Calculated properties

Q: What does GGA-PBEsol give for the neutral Cu_Ag defect (5-fold site) in intermetallic La2Ag3CuSn4 (P-4m2, tetragonal) (supercell size: 30 atoms, reference: pure elements)?
A: The defect formation energy is -0.12 eV.

Task: estimate the r²SCAN result for a (100) film of HfTaSi (about 11 Å thick (on the ordered crystal's own axes)).
Answer: N(E) within ~0.2 eV of EF 0.655 states/eV per atom